Simulation summary

Calculations on an O atom (of a hydroxyl; neighbours Ga at 1.94 Å (which has 5 O), Ga at 2.01 Å (5 O); H at 0.983 Å; 0.98 Å from the defect) at interstitial H (charge +1; as a hydroxyl; nearest metals Ga at 2.4 Å, Ga at 2.5 Å, Zn at 2.8 Å, Zn at 2.9 Å and Zn at 3.3 Å) in amorphous GaZnO_x (Ga/Zn = 2/1) with r²SCAN with a full core hole (remark: such values missed their lab check; a learned potential made the glass; includes a lasting rearrangement of the glass) yield a ΔE_onset (O K-edge XAS, relative to the same atom without the defect) of 1.96 eV and an O K-edge absorption centroid shift relative to the same atom without the defect of 0.90 eV.

Calculations on near-interface H interstitial in Si2N2O/Si(001) (interface 2, 1.3 Å into the Si, coordinated by 2 Si in charge state +1 and 1 Si in charge state -1, Fermi level at the valence-band maximum of Si, relative to the H2 molecule) with DFT-HSE06 (remark: one site in one model; not checked against measurements) yield an E_form(q = +1) of 0.19 eV, an E_form(q = 0) of 1.05 eV and an E_form(q = -1) of 2.01 eV.

Calculations on the etch step (*N)2(*NH)SiCl + H2O(g) → (*N)2SiCl(OH)···*NH2 (H2O adding across the Si-N back bond (to *NH)) on (0001)-oriented β-Si3N4 capped with Cl and NH at respective areal densities of 6.0 and 6.0 per nm² (1.50 nm² slab model) with r²SCAN+rVV10 (remark: one edge is a state of the slab's back) yield a highest occupied level of the slab relative to the vacuum level before reaction of -6.42 eV and a vacuum-aligned LUMO level of the starting slab of -1.85 eV.

With PBEsol on r²SCAN geometries, we obtain for Si migration by the vacancy mechanism in TiTaN2 (I41/amd) (an ordered alloy, on N's site, paired with a vacancy of N) (remark: not checked against measurements) a vacancy–solute binding energy, positive for attraction of 0.73 eV.

With r²SCAN with semicore states, we obtain for an O atom (bonded to 3 In and 1 Ga at 2.00 to 2.31 Å) in amorphous In-Ga oxide (In:Ga = 2:1) (defect-free, quenched sample 3) (remark: such values missed their lab check; a learned potential made the glass) a ¹⁷O quadrupole coupling constant (C_Q) of -1.62 MHz.

Calculations on the recoil ejection of Cl from the surface of initially bare amorphous HfO2, then modified (added HCl: 0.8 per nm²) (kick along the outward normal to the Cl atom, which has 1 Cl-Hf bond to the surface and is outermost, 1.19 nm² cell at 0 K) with RPBE on r²SCAN geometries (remark: not checked against measurements; a learned potential made the glass) yield an energy cost of removing a neutral chlorine atom with all atomic positions fixed of 5.15 eV.

With DFT-r2SCAN, we obtain for a Ga atom (bonded to 4 O; to 5 O without the defect; 1.86 Å from the defect) at an O vacancy with one H 4.3 Å away (charge +1; as H on metal; the missing O was bonded to 1 In and 2 Ga; the metals nearest to the vacant site are Ga at 1.9 Å, In at 2.0 Å, Ga at 2.3 Å, In at 2.9 Å and Ga at 3.5 Å) in amorphous InGaO_x (In/Ga = 1/2) (remark: such values missed their lab check; a learned potential made the glass) a ⁷¹Ga C_Q of 33.7 MHz and an electric field gradient asymmetry parameter of 0.61.

With r²SCAN+rVV10, we obtain for the reaction PH3(g) → PH2* + H* (dissociative adsorption; PH2 goes to the Al atom and H to the N atom) at two bonded surface atoms (bare Al and bare N) on clean (10-10) surface of AlN (lateral cell size 1.23 nm²) (remark: charges from the smooth valence density) a summed Bader charge of the atoms from the gas phase at the TS of -0.21 e and a combined Bader charge of the gas-phase-derived atoms in the adsorbed product state of -0.33 e.

With LAK on r²SCAN geometries, we obtain for an O atom (bonded to 4 In; 3.26 Å from the defect) at an O vacancy with one H 2.9 Å away (charge -1; as H on metal; the missing O was bonded to 2 In, 1 Ga and 1 Zn; the metals nearest to the vacant site are Ga at 1.4 Å, In at 2.0 Å, In at 2.2 Å, Zn at 2.4 Å and Ga at 3.2 Å) in amorphous In-Ga-Zn-O (In:Ga:Zn = 3:1:1) (remark: such values missed their lab check; a learned potential made the glass; the structure isn't a minimum in HSE06; it may ionize in a larger cell; metals trap two of the electrons, and in HSE06 such forms are almost never as stable as charge +1) a ¹⁷O quadrupole coupling constant (C_Q) of 3.75 MHz.

Calculations on the point defect Cu_Ti in tetragonal SrTiO3 (net magnetization 0 μB (q = +1), 1 μB (q = 0)) with DFT-HSE06 (remark: a lower electronic state was found; depends on the cell's size; may include a distortion of the host itself; such values missed their lab check) yield an emission FWHM at 0 K for electron capture in charge state +1 of 0.56 eV.

Calculations on Pb-doped GaN (P63mc, 6.25% of Ga sites substituted, 2.7×10²¹ cm⁻³) (periodically repeated neutral dopants, lattice constants fixed at the undoped r2SCAN values, no SOC) with TASK on r²SCAN geometries (remark: not checked against measurements; its carriers are neither clearly free nor bound) yield a computed mean energy of the majority-spin Pb s level in the gap above the valence band edge of 2.65 eV, a computed lowest energy of the majority-spin Pb s-like state in the forbidden gap, measured from the valence-band maximum of 2.45 eV, a computed upper edge of the majority-spin Pb s in-gap level relative to the VBM of 2.88 eV, an occupation of the majority-spin Pb s level in the band gap of 76 % and a Pb weight of the majority-spin Pb s gap level of 33 %.

Calculations on the reaction SiI* + H* → HI* + Si* on Si-terminated NiSi2(111) precovered with 15.6 Si per nm² (lateral cell area: 1.15 nm²) with optB88-vdW//rev-vdW-DF2 (remark: the same calculation in rev-vdW-DF2 missed its lab check on clean surfaces' barriers; the surface itself rearranges; no saddle, and the path may rise further) yield an energy barrier of the proposed pathway from the isolated adsorbed reactants of 1.96 eV.